compound; case; functional; remark; result
an adlayer of CH2CHCH2 on Si-terminated NiSi2(111); 1.15 nm² cell; r²SCAN+rVV10//rev-vdW-DF2; not checked against measurements; "mean formation energy per adsorbate (0.9 per nm², against CH4(g) and H2(g)) 2.49 eV; mean formation energy per adsorbate (1.7 per nm², against CH4(g) and H2(g)) 2.55 eV; mean formation energy per adsorbate (7.8 per nm², against CH4(g) and H2(g)) 3.13 eV"
ZrF4 + HI → ZrF3I + HF (gas-phase protonolysis); -; PBE0-D3(BJ)//ωB97X-D3(BJ); "the same calculation in ωB97M-V missed its lab check on activation energies; the saddle lies below the separated products"; activation enthalpy at 298 K (from separated reactants, singlet path) 23.1 kJ/mol